DFT results

monoclinic Ti3Ni2Rh2As4 (Pm) / r²SCAN / NN Ni–As separation 2.30 Å / NN Rh–As separation 2.40 Å / NN Ti–As separation 2.50 Å
Zr2PdGa8 (P4/mmm) / r²SCAN / NN Pd–Ga separation 2.53 Å / NN Ga–Ga separation 2.82 Å / NN Zr–Ga separation 2.87 Å
monoclinic Cs2Pu2O7 (C2/m) / r2SCAN+U / NN Pu–O separation 1.81 Å / NN Cs–O separation 2.97 Å
trigonal BaBiPtO6 (P312) / r²SCAN / NN Pt–O separation 1.97 Å / NN Bi–O separation 2.14 Å / NN Ba–O separation 2.69 Å
monoclinic SrMoF6 (C2/m) / r2SCAN+U / NN Mo–F separation 1.94 Å / NN Sr–F separation 2.38 Å
cubic HfNb2 (Fd-3m) / r²SCAN / NN Nb–Nb separation 2.76 Å / NN Hf–Nb separation 3.24 Å
CsAu2F7 (C2/c) / r²SCAN / NN Au–F separation 1.90 Å / NN Cs–F separation 3.06 Å
Ra2Cu2US5 (C2/m) / r²SCAN / NN Cu–S separation 2.31 Å / NN U–S separation 2.68 Å / NN Ra–S separation 3.15 Å
orthorhombic Zr4MnN2 (Cmcm) / r²SCAN / NN Zr–N separation 2.26 Å / NN Zr–Mn separation 2.63 Å
TiNi15Si4 (P4/mmm) / r²SCAN / NN Ni–Ni separation 2.44 Å / NN Ni–Si separation 2.44 Å / NN Ti–Ni separation 2.47 Å
orthorhombic Rb3TlTe4 (Immm) / r2SCAN+rVV10 / NN Te–Te separation 2.79 Å / NN Tl–Te separation 3.23 Å / NN Rb–Te separation 3.70 Å
cubic La6Mg23Ir (Fm-3m) / r²SCAN / NN La–Ir separation 2.89 Å / NN Mg–Mg separation 3.00 Å